Computed values

Compound & Case & Theory & Remark & Result \\
\hline
amorphous In-Zn oxide (In:Zn = 1:5) & Zn atom (bonded to 4 O; 2.47 Å from the defect) at interstitial H (charge +1; as a hydroxyl; nearest metals Zn at 2.3 Å, Zn at 2.4 Å, Zn at 2.5 Å, Zn at 2.6 Å and Zn at 3.1 Å) & HSE06 on r2SCAN geometries & such values missed their lab check; a learned potential made the glass; the sign means little, as η is near 1 & zinc-67 quadrupolar coupling C_Q -12.6 MHz \\
gaseous Hthd & name: 2,2,6,6-tetramethyl-3,5-heptanedione (enol) & G0W0@ωB97X-D3(BJ)//ωB97X-D3(BJ) & - & ionisation energy of occupied level 7, counted from the highest, degenerate levels grouped 13.3 eV; ionisation energy of occupied level 8, counted from the highest, degenerate levels grouped 13.8 eV; ionisation energy of occupied level 9, counted from the highest, degenerate levels grouped 14.1 eV; ionisation energy of occupied level 10, counted from the highest, degenerate levels grouped 14.7 eV; ionisation energy of occupied level 11, counted from the highest, degenerate levels grouped 15.2 eV; ionisation energy of occupied level 12, counted from the highest, degenerate levels grouped 15.3 eV \\
amorphous In-Ga mixed oxide with a molar In-to-Ga ratio of 2:1 & Ga atom (bonded to 5 O; 3.33 Å from the defect) at an O vacancy holding one H (charge +1; as H on metal; the missing O was bonded to 1 In and 2 Ga; nearest metals In at 1.6 Å, Ga at 1.9 Å, Ga at 3.2 Å, In at 3.2 Å and Ga at 3.3 Å) & DFT-r2SCAN & not checked against measurements; a learned potential made the glass; includes a lasting rearrangement of the glass; without the cell's charged background, about 0.2 eV higher per unit of positive charge; with the core hole its sign may differ & initial-state ΔBE(Ga 1s) vs. the Ga mean in the defect-free film -0.12 eV; ΔE$_B$(Ga 1s, initial state) with respect to the same site in the defect-free cell 0.25 eV \\
beta-silicon nitride & Al–Mg complex (Al$_{Si}$–Mg$_{Si}$), in its lowest form at each charge & DFT-HSE06 & not checked against measurements & Ω$_{rel}$ at q = 0 11.0 Å3 \\
free-standing ZrO$_2$ slab (parent phase: polar orthorhombic Pca21, orientation: (010), cation layers: 6) & polar axis c, 2×1 cell, bare, doped with 2 Gd for Zr and 1 O vacancy per 54 Å² cell, dopants in the outermost cation layer & one-shot HSE06 on r2SCAN+rVV10 orbitals and geometries & not checked against measurements; the k-mesh can miss a band edge; 4f levels left out & E$_{vac}$ − E$_{VBM}$ at the surface closest to the dopants 7.12 eV; ionization potential on the side away from the dopants 8.76 eV; electron affinity of the surface near the dopants 2.28 eV; EA (far face) 3.91 eV; calculated band gap (counting any surface states) 4.85 eV \\
amorphous Al$_2$O$_3$ film on amorphous InGaZnO$_4$ & O vacancy with added 2 Cl (charge 0; 0.9 Å into the amorphous InGaZnO4 from the interface; nearest its centre are Al at 1.3 Å, O at 1.3 Å and O at 1.9 Å) in a stack & PBEsol on HSE06 geometries & atoms' shifts narrowly missed their lab check; one small model of the interface; includes a wider rearrangement of the stack & defect-induced initial-state O 1s core-level shift for one atom 3.3 Å from the defect center -0.37 eV; defect-induced initial-state Ga 2p core-level shift for one atom 3.4 Å from the defect center 0.48 eV; defect-induced initial-state O 1s core-level shift for one atom 3.7 Å from the defect center 0.02 eV; defect-induced initial-state Zn 2p core-level shift for one atom 3.8 Å from the defect center 0.41 eV; defect-induced O 1s core-level binding energy shift (initial-state approximation, single atom at 4.2 Å from the defect centre, lower-valued of 2 groups there) -0.06 eV; defect-induced initial-state O 1s binding-energy shift for one atom 4.2 Å from the defect center (higher-valued of 2 site types at that distance) 0.45 eV \\
one HF molecule on free-standing graphene with a trivacancy & - & r2SCAN+rVV10 & r2SCAN+rVV10 missed its lab check on the few such cases measured; the molecule can also react with the sheet & adsorption energy at the physisorption minimum (negative for binding) -0.241 eV \\
amorphous In-Ga mixed oxide with a molar In-to-Ga ratio of 1:5 & H atom (neighbours In at 1.78 Å (which has 4 O), In at 1.96 Å (5 O); nearest O at 2.29 and 2.45 Å) at interstitial H (charge -1; as H on metal; nearest metals In at 1.8 Å, In at 2.0 Å, Ga at 2.8 Å, Ga at 2.8 Å and In at 3.2 Å) & LAK on r2SCAN geometries & such values missed their lab check, which had only other elements; a learned potential made the glass; usually not the lowest form at this charge; includes a lasting rearrangement of the glass & ²H QCC (C_Q) 0.061 MHz; EFG asymmetry parameter η 0.27 \\